First-principles data

At the GGA-PBEsol level, YCo2Cu3 [#191] shows a cell volume per atom of 13.6 Å³ per atom.

At the r²SCAN level, the (011) face of NaIn3 [#62] shows a vacuum work function of 3.25 eV.

At the r2SCAN+rVV10 level, Fe2PdS4 [#31] shows a cell volume per atom of 13.7 Å³ per atom.

According to GGA-PBEsol, the (111) face of half-Heusler TiIrAs (remark: may be polar) has an E_surf of 1.82 J m-2.